Compound  System  Method  Remark  ΔE_elec(triplet − singlet) [eV]
gaseous Ru(CO)(CNMe)  name: carbonyl(methyl isocyanide)ruthenium  B2GP-PLYP-D3(BJ)//ωB97X-D3(BJ)  a ground state's spin is unsure  0.36
gaseous ZrCp(NMe2)2⁻  singlet, anion of: (cyclopentadienyl)bis(dimethylamido)zirconium  B2GP-PLYP-D3(BJ)//ωB97X-D3(BJ)  a ground state's spin is unsure; more diffuse functions might bind the anion more; the ion is at best metastable  0.27
gaseous W(CO)2(N2)  name: dicarbonyl(dinitrogen)tungsten  PBE0-D3(BJ)//ωB97X-D3(BJ)  -  0.43
gaseous ZrMeF2⁻  singlet, anion of: difluoro(methyl)zirconium  ωB97M-V//ωB97X-D3(BJ)  -  0.44